## Y3Rh3In2 in P63/mcm
r2SCAN+SOC results
average DOS within approximately ±0.4 eV of the Fermi level: 0.613 states/eV per atom

## Sc6Sn2Si in P31m, Nb substituting for Sc (12-fold site), 1 in 18
HISS results
average DOS within approximately ±0.4 eV of the Fermi level: 0.724 states/eV per atom

## Ni2InBi3 in P42/mcm
DFT-LDA results
average DOS within approximately ±0.4 eV of the Fermi level: 0.576 states/eV per atom

## HfNbCuSi2 in C2/m, Zr incorporated on the Nb sublattice, substitution level 1/6
HSE06 hybrid DFT results
average DOS within approximately ±0.4 eV of the Fermi level: 0.218 states/eV per atom